Simulation summary

According to HSE, Al_Ga in CaAg₃Ga₂ (P6/mmm, #191) (1-in-12 replacement) has an energy of substitution of -0.01 eV. According to GGA-PBEsol, In substituting for Bi in Ca4Bi2Sb (I-42d) (1 in 8) has an energy of substitution of 0.78 eV. At the PET-OMat-S (machine-learned potential) level, Ga_Sn in AuAgSn₄ (C2/m, #12) (1-in-16 replacement) (remark: doubtful) shows an energy of substitution of 0.04 eV. According to vdW-DF-cx, O_N in Sr₄CaB₃N₆ (Im3̄m, #229) (1-in-12 replacement) (remark: doubtful: it includes the strain energy of another functional's geometry) has an energy of substitution of -2.21 eV. At the r²SCAN level, Se_B in Pt₃B (P6₃22, #182) (1-in-6 replacement) (remark: doubtful) shows an energy of substitution of 1.91 eV. At the TM level, Sc_Sn in kesterite-type Cu₂ZnSnS₄ (1-in-4 replacement) (remark: doubtful: it includes the strain energy of another functional's geometry) shows an energy of substitution of -2.61 eV. At the PET-OMat-S (machine-learned potential) level, As substituting for Si (site 2 of 2) in YSi3 (I4/mmm) (1 in 24) shows an energy of substitution of 0.03 eV. According to HSE, Cr_Al in A15 Nb₃Al (Pm3̄n, #223) (1-in-16 replacement) (remark: doubtful: the cell isn't fully relaxed) has an energy of substitution of 1.91 eV. At the r²SCAN+D3(BJ) level, Cl_S in 2H-NbS₂ (1-in-16 replacement) shows an energy of substitution of -0.90 eV. According to WC, Mg_Ga (site 1 of 4) in Ga₆P₂As₃Sb (Pmm2, #25) (1-in-12 replacement) (remark: doubtful: it includes the strain energy of another functional's geometry) has an energy of substitution of 0.34 eV. According to r²SCAN, B_C (site 4 of 5) in GeC (P3m1, #156) (1-in-15 replacement) has an energy of substitution of 0.92 eV. At the r²SCAN+D3(BJ)+SOC level, In_Cd (site 3 of 3) in ordered Cd₀.₅Hg₀.₅Te (P3m1, #156) (1-in-9 replacement) (remark: doubtful: it includes the strain energy of another functional's geometry) shows an energy of substitution of 0.65 eV.